[DFT (r2SCAN)] Sr5Al4 (C2/m, #12): Fermi-level DOS projected onto Sr 4d orbitals (per eV per Sr atom) = 0.49, Fermi-level DOS projected onto Al 3p orbitals (per eV per Al atom) = 0.78
[DFT (r2SCAN)] V6WAl (Pm-3, #200): Fermi-level DOS projected onto V 3d orbitals (per eV per V atom) = 0.99, Fermi-level DOS projected onto W 5d orbitals (per eV per W atom) = 0.44, Fermi-level DOS projected onto Al 3p orbitals (per eV per Al atom) = 0.087
[DFT (r2SCAN)] CaPd2Ga (R-3m): Fermi-level DOS projected onto Ca 3d orbitals (per eV per Ca atom) = 0.30, Fermi-level DOS projected onto Pd 4d orbitals (per eV per Pd atom) = 0.20, Fermi-level DOS projected onto Ga 4s orbitals (per eV per Ga atom) = 0.069, Fermi-level DOS projected onto Ga 4p orbitals (per eV per Ga atom) = 0.59
[DFT (r2SCAN)] NiRh2B2 (C2/c, #15): Fermi-level DOS projected onto Ni 3d orbitals (per eV per Ni atom) = 0.57, Fermi-level DOS projected onto Rh 4d orbitals (per eV per Rh atom) = 0.82, Fermi-level DOS projected onto B 2p orbitals (per eV per B atom) = 0.15
[DFT (r2SCAN)] LiLa2Rh4As3 (P-4m2, #115): Fermi-level DOS projected onto La 5d orbitals (per eV per La atom) = 0.35, Fermi-level DOS projected onto La 4f orbitals (per eV per La atom) = 0.062, Fermi-level DOS projected onto Rh 4d orbitals (per eV per Rh atom) = 0.42, Fermi-level DOS projected onto As 4s orbitals (per eV per As atom) = 0.014, Fermi-level DOS projected onto As 4p orbitals (per eV per As atom) = 0.23
[r²SCAN+rVV10] Ba2ScZrS6 (P2_1/c, #14): Fermi-level DOS projected onto Ba 5d orbitals (per eV per Ba atom) = 0.16, Fermi-level DOS projected onto Sc 3d orbitals (per eV per Sc atom) = 0.053, Fermi-level DOS projected onto Zr 4d orbitals (per eV per Zr atom) = 0.049, Fermi-level DOS projected onto S 3p orbitals (per eV per S atom) = 1.22
[DFT (r2SCAN)] NbPdP2 (Pnma, #62): Fermi-level DOS projected onto Nb 4d orbitals (per eV per Nb atom) = 0.37, Fermi-level DOS projected onto Pd 4d orbitals (per eV per Pd atom) = 0.14, Fermi-level DOS projected onto P 3p orbitals (per eV per P atom) = 0.14
[r²SCAN+rVV10] CrSiTe4 (C2/m): Fermi-level DOS projected onto Cr 3d orbitals (per eV per Cr atom) = 0.15, Fermi-level DOS projected onto Si 3p orbitals (per eV per Si atom) = 0.053, Fermi-level DOS projected onto Te 5s orbitals (per eV per Te atom) = 0.007, Fermi-level DOS projected onto Te 5p orbitals (per eV per Te atom) = 0.35